Computed values

Al0.67Sc0.33N, layered hexagonal, buckling suppressed by constraint, Y dopant on 12.5% of cation sites (cell and ions relaxed to zero stress, single Al26Sc16Y6N48 SQS cell) was studied in r²SCAN (remark: not checked against measurements), where its lattice constant a equals 3.517 Å and its lattice constant c equals 4.433 Å.

An Al atom (in AlCl; bonded to Cl, and to 4 W of the surface) of reacted AlCl3 (split into AlCl (on W) and 2 × Cl (on W)) on bare (110)-oriented tungsten surface (adsorption density 0.88 nm⁻²) was studied in r2SCAN+rVV10 (remark: other products may be lower), where its d_Al-Cl equals 2.10 Å, its min. Al-W bond length (to surface) equals 2.57 Å, its longest adsorbate–surface Al–W bond equals 2.99 Å and its Δz above the uppermost heavy atom of the adsorbate-free surface equals 2.0 Å.

gaseous CoFCl (name: chlorofluorocobalt) was studied in ωB97X-D3(BJ), where its Co–F separation equals 1.746 Å, its Co–Cl separation equals 2.114 Å and its chlorine–cobalt–fluorine angle equals 180 °.

Within HSE06 + one-dimensional multiphonon theory, a complex of a fluorine substitutional on carbon and a vacant silicon site (FC–VSi) in 4H-SiC (on the hexagonal site of Si and the quasi-cubic site of C, magnetic moment 1 μB at charge -2 and 0 μB at charge -3, metastable configuration at charge -3) (remark: the carrier changes its orbital on the way; such values missed their lab check badly, and real capture can be far faster) is found to have a direct multiphonon electron capture cross-section at 300 K, charge state -2 of 9.6e-21 cm², a direct multiphonon electron capture cross-section at 150 K, charge state -2 of 9.2e-22 cm², a direct multiphonon electron capture cross-section at 450 K, charge state -2 of 2.6e-20 cm², a C_n (300 K, direct multiphonon capture, defect charge q = -2 before capture) of 1.9e-13 cm³/s and an activation energy of the electron capture cross-section near 300 K, charge state -2 of 0.07 eV.

the gas-phase reaction Mg(iPr)2 → Mg(iPr) + iPr was studied in PBE0-D3(BJ), where its reactant Mg-C distance to the leaving group equals 2.119 Å, its total Mayer-Wiberg bond order to the leaving ligand equals 0.47, its relaxed force constant of the bond that breaks equals 140 N/m, its atoms-in-molecules (AIM) charge on the leaving ligand in the reactant equals -0.76 e and its electronic dissociation energy to frozen fragments equals 236 kJ mol⁻¹.

CH3CH(a) → CH2CH(a) + H(a) on CoAl(110)-Al/Co was studied in harmonic transition-state theory on r2SCAN+rVV10//rev-vdW-DF2 (remark: the same calculation in rev-vdW-DF2 missed its lab check on barriers; the slab's lower magnetic state isn't used), where its 200 °C forward rate constant, log10(k/s⁻¹) equals 8.6, its 300 °C forward rate constant, log10(k/s⁻¹) equals 9.1, its 400 °C forward rate constant, log10(k/s⁻¹) equals 9.5 and its log10 k_b (s⁻¹ per site, unit coverages) at 300 °C equals 5.0.

gaseous BMe2(iPr) (name: isopropyldimethylborane) was studied in ωB97M-V//ωB97X-D3(BJ), where its energy change of the cation on relaxation from the neutral geometry equals -0.96 eV.

Within binary-encounter-Bethe (BEB) theory on Hartree-Fock orbitals with an ωB97M-V threshold, gaseous Fe(dmbd) (name: (2,3-dimethylbutadiene)iron) (remark: not checked against measurements; its ionization threshold is unsure; Hartree-Fock's electronic state may differ from DFT's) is found to have an electron-impact TICS at 8 eV of 0.505 Å², an electron-impact TICS at 10 eV of 1.45 Å², an electron-impact TICS at 12 eV of 2.32 Å², an electron-impact TICS at 15 eV of 3.93 Å², an electron-impact TICS at 20 eV of 7.54 Å² and an electron-impact TICS at 30 eV of 12.8 Å².

Within HSE06 on r2SCAN+rVV10 geometries, a 5-layer-thick WSe2 film stacked AbA-CaC-AcA-CaC-AbA (site order: bottom to top, uppercase = anion) (remark: not checked against measurements) is found to have an E_CBM at wave vector 0.53 × ΓK w.r.t. the vacuum above the top surface of -3.666 eV, a CBM weight on layer 1 from the bottom of 6 %, a CBM weight on layer 2 from the bottom of 25 %, a CBM weight on layer 3 from the bottom of 38 %, a CBM weight on layer 4 from the bottom of 25 % and a CBM weight on layer 5 from the bottom of 6 %.

Within RPBE-D3//r2SCAN+rVV10, NO adsorbed on fluorinated rutile TiO2(110), with 5.2 terminal F and 5.2 bridging F per nm² (coverage 0.87 per nm², intact) (remark: not checked against measurements; the gap nearly closes, so it's sensitive to the cell and method; depends on the slab's thickness; the surface is metastable, as it has a lower form) is found to have an adsorbate binding energy E_b (more negative = stronger binding) of -0.45 eV.

solid Y2(C5H4Me)4(OiPr)2 (crystal of discrete molecules packed in P21/c, 2 f.u. in the primitive cell) was studied in rev-vdW-DF2, where its mean Y–O bond distance equals 2.239 Å, its mean Y–C bond distance equals 2.675 Å, its mean bridged Y-Y distance equals 3.526 Å, its minimum intermolecular C–H distance equals 2.56 Å, its minimum intermolecular H–H distance equals 2.14 Å and its minimum intermolecular C–C distance equals 3.53 Å.

The reaction Hf* + 4 F* + 3 Al(CH3)3(g) → Hf vacancy + HfF(CH3)3(g) + 3 AlF(CH3)2(g) at a top Hf atom (originally bonded to 6 F) on HfF4 in the amorphous phase (A = 1.39 nm² per surface cell) was studied in ωB97M-V//r2SCAN+rVV10 (remark: r2SCAN+rVV10 missed its lab check on which materials etch; one site of one small amorphous model), where its net reaction energy per atom removed equals 3.73 eV.

A molybdenum substitutional on aluminum (MoAl) in zinc-blende AlP [F-43m] (defect charge +1, spin moment 2 μ_B, concentration 1·10²⁰ cm⁻³, neglecting scattering by free electrons and holes) was studied in HSE06 (partly with r2SCAN force constants) + T-matrix and Boltzmann transport (remark: the same calculation in r2SCAN missed its lab check on dopants that give free carriers; the defect's scattering is probably a little low; leaves out scattering by the defect's spin or reorientation), where its 200 K lattice thermal conductivity equals 66.3 W/mK, its 400 K lattice thermal conductivity equals 37.9 W/mK and its 600 K lattice thermal conductivity equals 27.1 W/mK.

the Ca-Mg-Pd compound Ca2MgPd2 [Immm] (r2SCAN-optimized geometry with lattice parameters a < b < c) was studied in HSE06 + Boltzmann transport with a constant mean free path (remark: the same calculation in r2SCAN missed its lab check; the mean Hall coefficient's sign depends on the scattering that is assumed), where its ordinary low-field Hall coefficient R_H for B ∥ a at 295 K (negative for electrons) equals 0.714 ×10⁻¹⁰ m³/C, its low-field ordinary Hall constant at 295 K for a field applied along the b direction (positive if hole-like) equals 0.261 ×10⁻¹⁰ m³/C, its 295 K low-field ordinary Hall coefficient (B along c, electrons negative, holes positive) equals 0.140 ×10⁻¹⁰ m³/C and its 295 K ordinary Hall coeff. (low field, avg. over directions, − for electrons, + for holes) equals 0.371 ×10⁻¹⁰ m³/C.

Within r2SCAN-D4//ωB97X-D3(BJ), the gas-phase dissociative ionization e⁻ + GaHCl2 → GaHCl + Cl⁺ + 2 e⁻ (remark: not checked against measurements) is found to have a thermodynamic threshold (T = 0 K) of 17.31 eV.

c-Ge (Fd-3m) at a substitutional Te doping level of 8.1×10²⁰ cm⁻³ (atomic fraction 1.85%) (regularly spaced neutral dopants, constrained to the pristine r2SCAN cell, no SO coupling, CBM assigned to the L point) was studied in HSE06 on r2SCAN geometries (remark: not checked against measurements; the band edge that is followed isn't the host's outermost in this method), where its calculated host E_g without dopants equals 0.752 eV.

An iridium substitutional on silicon (IrSi) in quartz (SiO2) [P3221] (charge state +2, total spin 1/2, approximate point group C2) was studied in r2SCAN on HSE06 geometries, where its summed spin population Σρ(Ir) equals 0.46 electrons, its summed spin population Σρ(O) equals 0.54 electrons and its summed spin population Σρ(Si) equals 0.01 electrons.

Within HSE06, a Si vacancy near the interface of SiO2 on 4H-SiC(11-20) (at a depth of 6.8 Å in the 4H-SiC from interface 2, site bound to 4 C) (remark: one site in one model; a metastable level; the defect moves or rebonds away from this site; this method missed its lab check) is found to have a +1/-1 trap level above the valence band edge of 4H-SiC of 2.06 eV.

Within ωB97M-V//r2SCAN+rVV10, the reaction N-BCl2* + NH3 → N-BCl(NH2)* + HCl (co-reactant's ligand exchange; following N-H* + BCl3 → N-BCl2* + HCl; the grafted B is bonded to one NH of the surface) on β-Si3N4(0001) terminated with 6.0 NH2 and 6.0 NH groups per nm² (lateral cell area of 1.50 nm²) (remark: r2SCAN+rVV10 missed its lab check on barriers) is found to have a ΔE‡ (from the adsorbed state) of 0.40 eV, a transition state energy with respect to the isolated reactants of -0.50 eV, a reverse barrier from the adsorbed products of 0.66 eV and a ΔE‡_overall, largest rise from any state to a subsequent one, desorption step included of 1.06 eV.

A free-standing 2.94 nm thick (111) film of Pt [Fm-3m] (13 atomic layers, 300 K, current along [1-21]) was studied in RPBE on rescaled PBEsol geometries (remark: not checked against measurements), where its ballistic electrical conductance per unit width with a rigid -0.2 eV shift of the Fermi level equals 66.7 G₀/nm, its ballistic electrical conductance per unit width with a rigid -0.1 eV shift of the Fermi level equals 69.8 G₀/nm, its ballistic electrical conductance per unit width with a rigid +0.1 eV shift of the Fermi level equals 54.8 G₀/nm and its ballistic electrical conductance per unit width with a rigid +0.2 eV shift of the Fermi level equals 45.0 G₀/nm.

wurtzite GaN co-doped with Mg (8.33% of cation sites) and Zr (8.33% of cation sites) ((0001) growth plane, +2% biaxial strain, one quasi-random Ga40Mg4Zr4N48 simulation cell, free of domain walls) was studied in r2SCAN+rVV10, where its clamped-ion e33 equals -0.76 C m⁻², its internal-strain term of e33 equals 2.34 C m⁻² and its clamped-ion elastic constant C33 equals 391 GPa.

zirconium cobalt silicide (ZrCo2Si2) [I4/mmm] was studied in HSE06 (remark: not checked against measurements; this method has a lower state, which isn't used), where its ρ₀λ product along a (constant mean free path approximation) equals 18.2 ×10⁻¹⁶ Ω m², its c-axis ρ₀λ figure of merit in the constant-mean-free-path approximation equals 9.29 ×10⁻¹⁶ Ω m² and its ρλ averaged over directions at constant λ equals 13.8 ×10⁻¹⁶ Ω m².

Within LAK on r2SCAN geometries, an O atom (bonded to 1 In and 3 Zn; 2.70 Å from the defect) at an O vacancy holding one H (charge +1; as H on metal; the missing O was bonded to 3 In and 1 Zn; nearest metals Zn at 2.0 Å, In at 2.1 Å, In at 2.2 Å, In at 2.7 Å and Zn at 2.8 Å) in amorphous indium-zinc oxide (1:3 In:Zn) (remark: such values missed their lab check; a learned potential made the glass; the sign means little, as η is near 1) is found to have a ¹⁷O quadrupole coupling C_Q (eQV_zz/h) of 2.47 MHz.

Within r2SCAN-D4//ωB97X-D3(BJ), the gas-phase dissociative electron attachment e⁻ + Ti(NMe2)(OH) → Ti(OH)⁻ + NMe2 (remark: not checked against measurements) is found to have a thermodynamic threshold (T = 0 K) of 2.95 eV.